Simulation summary

With transition-state theory on r²SCAN+rVV10 (no better than guessing on published processes), we obtain for the initial uptake of GeH4 with no inhibitor on H-terminated Si(100)-(2×1) (one H per dimer atom) vs. a-SiO<sub>2</sub> (4.1 OH/nm²) (precursor gas at 10 Pa) (remark: this method missed its lab check on sticking probabilities; first steps on ideal surfaces, not a film's selectivity; one patch of a glass that a learned potential made; the reference surface relaxed to a lower form; the slab has a lower form; this approach missed its lab check on selectivity) a log10 of the uptake rate on H-terminated Si normalized to that on SiO<sub>2</sub> at 400 °C of -4.2, a log10 of the uptake rate on H-terminated Si normalized to that on SiO<sub>2</sub> at 500 °C of -3.5 and a log10 of the uptake rate on H-terminated Si normalized to that on SiO<sub>2</sub> at 600 °C of -3.0.